[r2SCAN] Sc3Pt2In3 [P-62m]: intensity reflection coefficient at 450 nm = 47 %, intensity reflection coefficient at 550 nm = 56 %, intensity reflection coefficient at 633 nm = 62 %, intensity reflection coefficient at 650 nm = 63 %
[r2SCAN] ScPt9Sb2 [P4/mmm]: intensity reflection coefficient at 450 nm = 58 %, intensity reflection coefficient at 550 nm = 59 %, intensity reflection coefficient at 633 nm = 55 %, intensity reflection coefficient at 650 nm = 56 %
[r2SCAN] TlCu2MnS4 [I-42m]: intensity reflection coefficient at 450 nm = 26 %, intensity reflection coefficient at 550 nm = 25 %, intensity reflection coefficient at 633 nm = 25 %, intensity reflection coefficient at 650 nm = 25 %
[r2SCAN] Ta6AlSi [Pm-3]: intensity reflection coefficient at 450 nm = 56 %, intensity reflection coefficient at 550 nm = 56 %, intensity reflection coefficient at 633 nm = 56 %, intensity reflection coefficient at 650 nm = 57 %